Calculated properties

| Formula | Space group | Case | Theory | Result |
|---|---|---|---|---|
| Li$_3$As | P6$_3$/mmc | - | r²SCAN+U+rVV10 | lattice thermal conductivity in its best direction at 300 K by the Boltzmann equation in r2SCAN+U 3.53 W/(m K) |
| KCaBiCl$_6$ | P$\bar{3}$1c | - | HSE06 | formation energy -1.82 eV/atom |
| Ba2TiOF6 | Cc | (001) surface | r²SCAN+U+rVV10 | surface energy 0.45 J/m2 |
| CaY$_3$Se$_4$ | Cmmm | - | r²SCAN+rVV10 | magnetic moment 0.00 μB/atom |